{"compound": "uncovered Mo(110) vs. NH2/NH-terminated amorphous Si3N4 (4.3 and 4.3 per nm² respectively)", "system": "initial uptake of tricarbonyl(cycloheptatriene)molybdenum after the inhibitor aniline (100 Pa; a layer with a one-molecule gap in each cell wherever it stays), precursor pressure of 10 Pa", "method": "transition-state theory on r²SCAN+rVV10 (no better than guessing on published processes)", "remark": "this method missed its lab check on sticking probabilities; first steps on ideal surfaces, not a film's selectivity; one patch of a glass that a learned potential made; the slab has a lower form; this approach missed its lab check on selectivity; uptake on Mo(110) may be too high", "log10 of the uptake rate on Mo(110) over that on Si3N4 (150 °C)": 13.5, "log10 of the uptake rate on Mo(110) over that on Si3N4 (250 °C)": 12.0, "log10 of the uptake rate on Mo(110) over that on Si3N4 (350 °C)": 11.0}